Simulation summary

N2 adsorbed on Ge(100)-(2×1), with one Cl on each dimer atom, coverage 0.78 per nm², intact by r²SCAN+rVV10 (remark: not checked against measurements) → adsorption energy (negative if bound) -0.09 eV
amorphous Ga-Zn oxide (Ga:Zn = 1:2), O atom (bonded to 2 Ga and 1 Zn at 1.84 to 1.94 Å), defect-free, quenched sample 5 by LAK on r²SCAN geometries (remark: such values missed their lab check; a learned potential made the glass) → quadrupole coupling C_Q of ¹⁷O 4.65 MHz
chlorinated monoclinic HfO2(-111), with 2.3 terminal Cl and 6.9 bridging Cl per nm², recoil ejection of O from the surface, kick 25° from the outward normal at a random open azimuth to the O atom, which has 3 O-Hf bonds to the surface and lies 2.20 Å below the highest atom, 1.31 nm² cell at 0 K by HSE06 on r²SCAN geometries (remark: not checked against measurements) → frozen-atom removal energy (to take neutral O far away with every atom frozen) 8.88 eV
reaction H$_2$O* + I* → HI* + OH* on the Si/Ti-terminated Ti$_5$Si$_3$(0001) surface by harmonic transition-state theory on rev-vdW-DF2 (remark: this method missed its lab check on barriers; the program warned about an electronic state; only an estimate, as no saddle converged) → log10 of the forward rate constant in s⁻¹ (200 °C, per site at unit coverages) -1.1, log10 of the forward rate constant in s⁻¹ (300 °C, per site at unit coverages) 1.3, log10 of the forward rate constant in s⁻¹ (400 °C, per site at unit coverages) 3.0, log10 of the backward rate constant in s⁻¹ (300 °C, per site at unit coverages) 6.1
decomposition of HCOOH* to COOH* + H* over Ir(111) in the presence of coadsorbed cyclopentadienyl (Cp) at 1.9 nm⁻², in-plane cell area 1.61 nm² by RPBE//rev-vdW-DF2 (remark: the layer has a lower arrangement that the search missed; any barrier to entering the layer is left out) → energy of the transition state relative to the gas-phase reactant 0.61 eV
gaseous TiF4(C2H4), name: (ethylene)tetrafluorotitanium by CCSD(T)//ωB97X-D3(BJ) (remark: not checked against measurements; a large triples correction) → anion vertical detachment energy (the anion is in loosely held pieces) 2.78 eV
amorphous ternary oxide containing indium and zinc in a mole ratio of 5 to 1, In atom (bonded to 5 O at 2.10 to 2.30 Å), defect-free, melt-quenched sample 7 by r²SCAN with semicore states (remark: such values missed their lab check, which had only other elements; a learned potential made the glass) → quadrupole coupling C_Q of ¹¹⁵In 209 MHz
low-density a-SiO$_2$, reaction Si-O + H2 → Si-H + H-O of one molecule with one Si-O bond, at the saddle point, site: 1.64 Å Si–O bond selected for low product energy, Si coordinated by 4 O, leaving O by 2 Si, angle to the bond 134° by r²SCAN+rVV10 (remark: the glass is a bond-switching model) → imaginary wavenumber with the rest of the glass held still 988 cm-1, distance from the attacked Si to the leaving O 1.97 Å, distance from the attacked Si to the molecule's attacking H 1.67 Å, distance from the molecule's attacking H to the transferred H 1.05 Å, distance from the leaving O to the transferred H 1.18 Å
Mo$_3$Al in Pm-3n, vacancy-mediated migration of Cd, Mo-site species + V_Mo pair, chemical-potential range cut off by elemental precipitation or spontaneous vacancies, stability against other compounds not imposed by optB86b-vdW on r²SCAN geometries (remark: the same calculation in r2SCAN missed its lab check; an upper bound; diffusion in real samples may be far faster) → activation energy of diffusion with equilibrium vacancies (Mo-rich) 5.48 eV, activation energy of diffusion with equilibrium vacancies (Al-rich) 5.17 eV
non-crystalline In–Ga–Zn oxide with [In]:[Ga]:[Zn] = 2:1:3, O atom (bonded to 2 In and 2 Zn; 2.80 Å from the defect) at interstitial H (charge -1; as H on metal; nearest metals In at 1.9 Å, In at 2.0 Å, In at 3.0 Å, Zn at 3.5 Å and Zn at 3.6 Å) by HSE06 on r²SCAN geometries (remark: such values missed their lab check; a learned potential made the glass; usually not the lowest form at this charge; includes a lasting rearrangement of the glass) → quadrupole coupling C_Q of ¹⁷O -2.92 MHz
fluorinated anatase TiO$_2$(101) surface holding 5.2 bridging and 5.2 terminal F per nm², Si atom (in H2ISi; bonded to 2 H and I, and to F of the surface) of reacted SiH2I2 (split into FH2ISi (with F from the slab, with no bond to the surface) and I (on Ti)), coverage = 0.86/nm2 by r²SCAN+rVV10 (remark: other products may be lower) → bond length Si-H 1.47 Å, bond length Si-I 2.43 Å, bond length Si-F (to the surface) 1.59 Å, height above the adsorbate-free surface's top heavy atom 2.3 Å
amorphous ternary oxide containing indium and gallium in a mole ratio of 2 to 1, In atom (bonded to 6 O; 2.63 Å from the defect) at interstitial H (charge -1; as a hydroxyl; nearest metals In at 2.4 Å, Ga at 2.4 Å, In at 2.6 Å, In at 2.6 Å and In at 3.1 Å) by LAK on r²SCAN geometries (remark: such values missed their lab check, which had only other elements; a learned potential made the glass; metals trap two of the electrons, and in HSE06 such forms are almost never as stable as charge +1; includes a lasting rearrangement of the glass) → quadrupole coupling C_Q of ¹¹⁵In -53 MHz